Computed values

Within DFT-r2SCAN, Au2InSnBi2 (R3m) (remark: doubtful: it includes the strain energy of another functional's geometry) is found to have a formation energy of -0.04 eV/atom.
B20 nickel monosilicide was studied in DFT (LDA) (remark: doubtful: it includes the strain energy of another functional's geometry), where its formation energy equals -0.50 eV/atom. When NiSi (Pnma) is measured, the formation enthalpy is -20.6 kcal/mol (298 K).
Pt2GeSi (Pmn21) was studied in DFT-PBE (remark: doubtful: it includes the strain energy of another functional's geometry), where its formation energy equals -0.49 eV/atom.
Within DFT-r2SCAN, NaLiNb2O6 (R3) is found to have a formation energy of -2.75 eV/atom.
Within SevenNet-0 (machine-learned potential), InGaScAlO6 (Cm) is found to have a formation energy of -2.52 eV/atom.
LuScOs4 (P63mc) was studied in MS2 (remark: doubtful: it includes the strain energy of another functional's geometry), where its formation energy equals -0.31 eV/atom.
Within PET-OMat-S (machine-learned potential), PtNiGeSi (Pmn21) is found to have a formation energy of -0.46 eV/atom.
Within RPBE, Cd3CoS4 (Amm2) (remark: doubtful: it includes the strain energy of another functional's geometry) is found to have a formation energy of -0.47 eV/atom.
Within SevenNet-0 (machine-learned potential), Cd3Sb2P4 (P-43m) is found to have a formation energy of 0.19 eV/atom.
Ni3PdGeSi3 (Pm) was studied in DFT (LDA) (remark: doubtful: it includes the strain energy of another functional's geometry), where its formation energy equals -0.54 eV/atom.
antifluorite diiridium phosphide was studied in DFT (LDA) (remark: doubtful: it includes the strain energy of another functional's geometry), where its formation energy equals -0.42 eV/atom.
Within DFT-PBEsol, CsRbSr2Cl6 (Amm2) (remark: doubtful: it includes the strain energy of another functional's geometry) is found to have a formation energy of -2.32 eV/atom.
Sr2HfRuO6 (I4/m) was studied in optB88-vdW, where its formation energy equals -2.93 eV/atom.
AgPdAl2 (Fm-3m) was studied in DFT-PBE, where its formation energy equals -0.44 eV/atom.
A freestanding sheet of ordered MoS1.5Te0.5 (Cm) (1L) was studied in rev-vdW-DF2 (remark: doubtful: it includes the strain energy of another functional's geometry), where its formation energy equals -0.75 eV/atom.
Within PET-OMat-S (machine-learned potential), Ir2RhCo9 (P-62m) is found to have a formation energy of 0.04 eV/atom.
Within revPBE, CdBiS2Br (C2/m) is found to have a formation energy of -0.60 eV/atom.
Within DFT-PBE, YScAl2O6 (R32) is found to have a formation energy of -3.23 eV/atom.
ordered Hf0.5Zr0.5 (P-6m2) was studied in DFT (LDA) (remark: doubtful: it includes the strain energy of another functional's geometry), where its formation energy equals 0.05 eV/atom.
ordered HgS0.2Te0.8 (Imm2) was studied in PBE+D3 (remark: doubtful: it includes the strain energy of another functional's geometry), where its formation energy equals -0.16 eV/atom.
Within PW91, ordered Ge0.7Si0.3 (Imm2) (remark: doubtful: it includes the strain energy of another functional's geometry) is found to have a formation energy of 0.02 eV/atom.
Within DFT (LDA), disodium tellurite (Na2TeO3) (P-3) (remark: doubtful: it includes the strain energy of another functional's geometry) is found to have a formation energy of -1.70 eV/atom. Experiment gives Na2TeO3 (P21/c) a formation enthalpy of -1003 kJ/mol, or -1.733 eV/atom.
LaCoAl4 (Pmma) was studied in DFT-PBEsol, where its formation energy equals -0.52 eV/atom.
ZnCdV2O7 (C2) was studied in DFT-r2SCAN (remark: doubtful: it includes the strain energy of another functional's geometry), where its formation energy equals -2.16 eV/atom.